Task: estimate the r²SCAN+U result for K2NiF4-type La2NiO4.
Answer: hole eff. mass (ab plane) 0.67 m_0

Q: What does r2SCAN give for BrF2NaPb (P4mm, no. 99)?
A: The hole eff. mass (ab plane) is 1.4 m_0.

Task: estimate the r²SCAN+rVV10 result for the potassium sodium protactinium selenide K2NaPaSe4 (P2/m, no. 10).
Answer: hole effective mass at 6° from the normal to the ab plane 1.8 m_0, b-axis hole effective mass 2.1 m_0 and effective hole mass along a direction 6° from the a axis 4.9 m_0

Q: What does r²SCAN+U give for the lithium chromium oxide LiCr3O8 (C2/m, no. 12)?
A: The b-axis hole effective mass is 6.1 m_0 and the effective mass of holes at an angle of 6° to [101] is 22 m_0.

Q: What does r²SCAN+U give for LaMnO6Sb (P312, no. 149)?
A: The hole eff. mass (ab plane) is 9.5 m_0 and the mh* (∥ c) is 4.1 m_0.

Q: What does r2SCAN give for the calcium zinc oxide Ca3ZnO4 (P4/mmm, no. 123)?
A: The hole eff. mass (ab plane) is 1.5 m_0 and the mh* (∥ c) is 1.6 m_0.

Q: What does r²SCAN+rVV10 give for the rubidium lithium calcium chloride Rb2LiCaCl5 (Cmc21, no. 36)?
A: The m*h,a is 2.2 m_0 and the mh* (∥ c) is 30 m_0.

Task: estimate the r²SCAN+rVV10 result for C15H14ClN (Cc, no. 9).
Answer: b-axis hole effective mass 1.4 m_0, effective hole mass along a direction 16° from the a axis 5.2 m_0 and hole effective mass at 16° from the normal to the ab plane 19 m_0